Q: What does DFT (PBEsol) give for SnGe [I-4m2, no. 119]?
A: The lowest zone-center optical phonon frequency (negative if imaginary) is 36.72 1/cm.

Task: estimate the PET-OMat-S (machine-learned potential) result for Ga4TeSeS2 [Pm].
Answer: E_form -0.46 eV atom⁻¹

Task: estimate the DFT (PBEsol) result for Mo9PtTiCu [P4mm, no. 99] (cell parameters taken from Mo9PtNiCu).
Answer: density of states within about 0.4 eV of the Fermi energy 0.882 states/eV per atom

Task: estimate the revPBE result for TiSiO4 [Cmmm] (on the lattice of GeSiO4).
Answer: theoretical energy gap 1.22 eV

Task: estimate the WC result for HfMoN2 [P3m1].
Answer: density of states within about 0.4 eV of the Fermi energy 0.393 states/eV per atom

Q: What does DFT (PBE) give for willemite-II Si3N4 ((001) in-plane biaxial strain of +3%)?
A: The static dielectric constant ε0 is 9.7.
When unstrained Si3N4 (phase not stated) is measured, the static permittivity is 7.5 (300 K).

Q: What does DFT (PBE) give for SnSi2C3 [P3m1, no. 156]?
A: The length of lattice vector a is 3.256 angstrom, the cell parameter along the c axis is 8.325 angstrom, the volumetric mass density is 4.581 g/cm3, the nearest-neighbor distance averaged over all atoms is 1.836 angstrom, the minimum first-shell coordination distance d_min of Si is 1.839 angstrom and the first-shell Si bond distance (max.) is 1.992 angstrom.

Task: estimate the DFT (PBE) result for CdBeSeTe [P3m1, no. 156].
Answer: theoretical direct gap Eg,dir 1.202 eV